r2SCAN+rVV10 with HSE06 band edges predicts that P63/mmc WSe2(0001) on P41212 TeO2(101) has a valence band discontinuity ΔEv (positive if higher in WSe2) of 1.88 eV and a conduction band discontinuity ΔEc (positive if higher in WSe2) of -0.826 eV. r2SCAN predicts that a (11-21)-oriented surface of CuBeAlSi2S7 (space group P31) (remark: may be polar) has an E_surf of 0.46 J/m^2. r2SCAN+rVV10 predicts that cubic ZnTe(110) deposited on hexagonal CrSi2(10-10), lattice match 2 has a minimum interfacial distance of 2.40 Å. r2SCAN+rVV10 gives hexagonal AuSn(10-11) deposited on inverse perovskite Ti3InN(100) a work of separation (WoS) of 2.67 J/m^2, a minimum interfacial distance of 2.60 Å and a Φ(AuSn) − Φ(Ti3InN) of 0.986 eV. r2SCAN gives Hf6IrSb2 (space group P-62m) a mean atomic volume of 21.1 A^3/atom. r2SCAN+rVV10 with HSE06 band edges gives R-3 BaSnF6(11-20) on R-3m LaCuO2(01-12) a valence band discontinuity ΔEv (positive if higher in BaSnF6) of -5.46 eV and a conduction band discontinuity ΔEc (positive if higher in BaSnF6) of -1.52 eV. r2SCAN+rVV10 with HSE06 band edges gives a B1 KF(100)/cubic MnS(100) stack a valence band discontinuity ΔEv (positive if higher in KF) of -5.39 eV and a conduction band discontinuity ΔEc (positive if higher in KF) of 0.188 eV. r2SCAN+rVV10 with HSE06 band edges gives hexagonal AlN(0001)B contacted by hexagonal TaB2(0001), lattice match 2 (remark: this method failed a lab check: a barrier's change between two metals on one substrate) a Schottky barrier Φn of 2.93 eV and a Schottky barrier Φp of 2.71 eV. r2SCAN+rVV10 gives P63/mmc Nb4AlC3(0001) on F-43m ZnS(110) a minimum interfacial distance of 2.49 Å and a dipole potential step across the interface of 0.356 eV. r2SCAN+rVV10 with HSE06 band edges gives a tetragonal CuGaS2(101)/tetragonal Ga2AsP(100) [zincblende (110)] stack a valence band discontinuity ΔEv (positive if higher in CuGaS2) of -0.371 eV and a conduction band discontinuity ΔEc (positive if higher in CuGaS2) of 0.0528 eV. r2SCAN+rVV10 with HSE06 band edges predicts that orthorhombic ZnSiN2(120) contacted by TaN(10-10) [P-62m], lattice match 2 (remark: this method failed a lab check: a barrier's change between two metals on one substrate) has a Schottky barrier Φn of 1.45 eV and a Schottky barrier Φp of 3.43 eV. r2SCAN+rVV10 predicts that cubic CaTe(100) deposited on tetragonal BAsO4(100) has a work of separation (WoS) of 0.316 J/m^2, a minimum interfacial distance of 2.50 Å and a dipole potential step across the interface of 0.0417 eV. r2SCAN+rVV10 predicts that Cu3Au-type VIr3(100) deposited on tetragonal TiAl3(001) has a work of separation (WoS) of 6.52 J/m^2, a minimum interfacial distance of 2.60 Å and a Φ(VIr3) − Φ(TiAl3) of 1.02 eV. r2SCAN+rVV10 gives tetragonal WO3(001) deposited on M-NdNbO4(010) a work of separation (WoS) of 0.549 J/m^2, a minimum interfacial distance of 2.49 Å and a dipole potential step across the interface of -0.925 eV. dielectric-dependent PBE0 gives a-Si0.8Al0.2O1.9 on top of 4H-SiC (remark: a learned potential made the glass) a calculated insulator bandgap Eg of 8.98 eV. r2SCAN+rVV10 with HSE06 band edges gives Pnnm CuSe2(010) on R-3c InF3(10-14), fit 2 (remark: this method failed a lab check: a barrier's change between two metals on one substrate) a Schottky barrier Φn of 1.75 eV and a Schottky barrier Φp of 4.69 eV. r2SCAN predicts that WSi2 on AlSb(110) has an interfacial energy γ of 1.84 J/m^2. r2SCAN+rVV10 predicts that cubic ScAl3(111) deposited on face-centered cubic Al(111), lattice match 2 has a work of separation (WoS) of 2.34 J/m^2, a minimum interfacial distance of 2.83 Å and a Φ(ScAl3) − Φ(Al) of 0.298 eV. r2SCAN+rVV10 with HSE06 band edges gives rhombohedral ScAlCO(10-11) contacted by face-centered cubic Au(100) (remark: this method failed a lab check: a barrier's change between two metals on one substrate) a Schottky barrier Φn of 0.936 eV and a Schottky barrier Φp of 0.233 eV. r2SCAN with HSE06 band edges predicts that a BaGa gate electrode on a-SiO2 (remark: a learned potential made the glass; doubtful) has a Schottky barrier Φp of 6.56 eV. r2SCAN+rVV10 predicts that t-HfO2(001) deposited on cubic SrN2O6(100) has a work of separation (WoS) of 0.629 J/m^2, a minimum interfacial distance of 2.41 Å and a dipole potential step across the interface of -0.255 eV. r2SCAN predicts that Ir on BeTe(001) has an interfacial energy γ of 1.33 J/m^2. r2SCAN+rVV10 gives InSe monolayer contacted by Os(10-10) (remark: the sheet didn't stay whole) an unrelaxed work of separation W_sep of 3.50 J/m^2, an interfacial spacing of 1.93 Å, a contact work function of 5.12 eV and a change in E_vac after adding the 2D layer of -0.0663 eV. r2SCAN+rVV10 with HSE06 band edges predicts that F-43m InP(110) on Cmcm SnSe(010), fit 2 has a valence band discontinuity ΔEv (positive if higher in InP) of -0.689 eV and a conduction band discontinuity ΔEc (positive if higher in InP) of 0.204 eV.